According to HSE06, VCaSrO3 in P2/c ((2+2) SL) (remark: not the ground state) has an E_form of -2.67 eV/atom.
At the MACE-MPA-0 (machine-learned potential) level, CsCl-type InRh in Pm-3m shows an E_form of -0.45 eV/atom.
At the PBEsol level, NbAsP in P2/c (2 + 2 superlattice) shows an E_form of -0.68 eV/atom.
According to RPA@r2SCAN, NbTaB4 in P6/mmm ((1+1) SL) has an E_form of -0.70 eV/atom.
At the PET-OMat-S (machine-learned potential) level, Hf2Ge in I4/mcm shows an E_form of -0.64 eV/atom.
According to LDA, VMn2Si in F-43m has an E_form of -0.25 eV/atom.
According to r2SCAN+SOC, TlAuSc2 in P4/mmm has an E_form of -0.66 eV/atom.
According to r2SCAN, Al2ScLaO6 in P4/mmm ((2+2) SL) has an E_form of -3.44 eV/atom.
At the PBEsol level, Co2AgSn in P4/mmm shows an E_form of 0.20 eV/atom.
According to SevenNet-0 (machine-learned potential), Ca2Eu2As2O in I4/mmm (1 + 1 superlattice) has an E_form of -1.76 eV/atom.
At the r2SCAN level, BaSiGe in P2/c ((2+2) SL) shows an E_form of -0.50 eV/atom.
According to r2SCAN, InPd4Li in F-43m has an E_form of -0.30 eV/atom.
According to BEEF-vdW, InZnPO in Pmc21 (remark: doubtful: it includes the strain energy of another functional's geometry) has an E_form of -0.72 eV/atom.
According to TM, V2ZrC in Cmcm (remark: doubtful: it includes the strain energy of another functional's geometry) has an E_form of -0.38 eV/atom.
According to r2SCAN, ZnGa2Se2S2 in P-42m (2 + 2 superlattice) has an E_form of -0.82 eV/atom.
At the r2SCAN+rVV10 level, Sc2HfZrN4 in P4/mmm (1 + 1 superlattice) (remark: doubtful: it includes the strain energy of another functional's geometry) shows an E_form of -2.25 eV/atom.
At the RPA@PBEsol level, RhNi3 in I4/mmm (remark: doubtful: it includes the strain energy of another functional's geometry) shows an E_form of 0.01 eV/atom.
According to MS-B86bl, FrKAgAuTe2 in P-3m1 (2 + 2 superlattice) has an E_form of -0.67 eV/atom.
At the PBEsol level, Zr2Nb2AlGa in P4/nmm (2 + 2 superlattice) shows an E_form of -0.37 eV/atom.
At the LDA level, Ru2MoTaSi2 in Pmm2 ((1+1) SL) (remark: doubtful: it includes the strain energy of another functional's geometry) shows an E_form of -0.45 eV/atom.
According to SCAN+rVV10, LiNi3 in Pm-3m has an E_form of 0.06 eV/atom.
At the PBEsol level, SnPb3S2Te2 in Cm shows an E_form of -0.41 eV/atom.
According to HSE06, LaSc3As2P2 in Cmm2 (2 + 2 superlattice) (remark: doubtful: it includes the strain energy of another functional's geometry) has an E_form of -1.61 eV/atom.
According to N12, Al2Pd2LaAg in P-3m1 has an E_form of -0.65 eV/atom.